Calculated properties

DFT (r2SCAN) predicts that Nb1 Ni2 Sn2 Y1 in Pmn2_1 has a ΔE_f of -0.56 eV per atom.
DFT (r2SCAN) gives Hf5 Si4 V1 in P4/m a 11 component of the elastic stiffness tensor in Voigt notation of 304 GPa, a 12 component of the elastic stiffness tensor in Voigt notation of 62.8 GPa, a 13 component of the elastic stiffness tensor in Voigt notation of 96.5 GPa, a 33 component of the elastic stiffness tensor in Voigt notation of 240 GPa, a 44 component of the elastic stiffness tensor in Voigt notation of 135 GPa and a 66 component of the elastic stiffness tensor in Voigt notation of 96.3 GPa.
DFT (r2SCAN) predicts that Sc2Pd2GaAl3 in Cm has a mean atomic volume of 17.1 Å3/atom.
DFT (r2SCAN) predicts that Ba1 Cd1 O8 Se2 in R-3 has an average Bader charge of Ba of 1.70 e, an average Bader charge of Cd of 1.47 e, an average Bader charge of Se of 2.93 e and an average Bader charge of O of -1.13 e.
DFT (r2SCAN) gives Ru3 Si2 Ta1 in P4/mmm a tantalum electric field gradient (V_zz) of 11.7 ×10²¹ V/m², a quadrupole asymmetry parameter for tantalum of 0.00, a magnitude of e²qQ/h at the Ta site of 894 MHz, a frequency of the uppermost Ta NQR line of 191 MHz, a silicon electric field gradient (V_zz) of -0.68 ×10²¹ V/m² and a quadrupole asymmetry parameter for silicon of 0.00.
DFT (r2SCAN) predicts that Au2 Pd1 Sr1 in R-3m has a plasma frequency ω_p of 4.19 eV, a root-mean-square Fermi velocity of 6.85 ×10⁵ m/s, a λ × ρ_0 of 20.5 ×10⁻¹⁶ Ω m², a smallest intraband plasma frequency of 3.69 eV, a maximum plasma frequency of 4.41 eV and a best-axis ρλ of 19.8 ×10⁻¹⁶ Ω m².
DFT (r2SCAN) gives Mn6Ga2C in P4/mmm a N(E_F) of 0.50 per eV per atom.
DFT (r2SCAN) predicts that La3 Ni4 Si4 in Immm has a CIELAB lightness L* of 72, an a* of 1, a colour coordinate b* of 2 and a colour coordinate C* (CIELAB) of 2.
DFT (r2SCAN) gives K2(H6TeO6)(NO3)2·2H2O in P2_1/c a magnitude of e²qQ/h at the N site of 0.209 MHz, a frequency of the uppermost N NQR line of 0.177 MHz, a tellurium electric field gradient (V_zz) of 3.43 ×10²¹ V/m² and a quadrupole asymmetry parameter for tellurium of 0.47.
DFT (r2SCAN) gives Lu1 Pt1 Si1 in Pnma a bare Drude plasma energy of 4.28 eV, a smallest eigenvalue of the unscreened plasma frequency tensor of 3.51 eV, an energy of the lowest-lying plasmon of 17.25 eV, a solar absorptivity of the opaque material of 48 %, a daylight transmittance of a 10 nm film of 33 % and a bandwidth of hyperbolic dispersion of 0.00 eV.
DFT (r2SCAN) gives Hf4Pd2In5 in P2/m a real permittivity ε′ at 633 nm of 0.15 and an optical dielectric constant (imaginary part, 633 nm) of 23.
DFT (r2SCAN) gives Ag3 Mg4 Zn2 in C2/m a ΔE_f of -0.12 eV per atom.